First-principles data

Within r²SCAN+rVV10, Na4LiBi5 (#123) is found to have an average volume per atom of 26.9 Å³/atom.
Sr2Cu3AgAs4 (#115) was studied in r²SCAN, where its electric field gradient Vzz at Sr equals 1.43 ×10²¹ V/m², its EFG asymmetry parameter η at the Sr site equals 0.01, its magnitude of CQ(Sr) equals 10.6 MHz, its highest nuclear quadrupole resonance frequency of strontium equals 1.76 MHz, its electric field gradient Vzz at Ag equals 0.28 ×10²¹ V/m² and its EFG asymmetry parameter η at the Ag site equals 0.00.